At the DFT (PBE) level, Hf2Sn3O10 (space group R-3m) shows a mean atomic volume of 11 Å^3/atom.
According to vdW-DF-cx, HgZnO2 (space group P3m1) has a mean atomic volume of 14 Å^3/atom.
According to GFN1-xTB (tight binding), ordered Zr0.25Ti0.75O2 (space group C222) (-1.5% biaxial strain in the (010) plane) has a mean atomic volume of 11 Å^3/atom.
At the PBE+U level, Ca2CrGaO5 (space group Ima2) shows a mean atomic volume of 13 Å^3/atom.
At the DFT (PBE) level, β-Ge3N4 (space group P63/m) (-1.6% uniaxial strain along [0001]) shows a mean atomic volume of 13 Å^3/atom.
According to DFT (PBEsol), ordered Mg0.75Zn0.25O (space group Pmmm) (-1% uniaxial strain along [100]) has a mean atomic volume of 9 Å^3/atom.
According to DFT (LDA), ordered Ga0.2Al0.8As (space group R3m) has a mean atomic volume of 22 Å^3/atom.
According to DFT (PBE), Ag2Cu3InSn2 (space group Pm) (at 3 GPa) has a mean atomic volume of 18 Å^3/atom.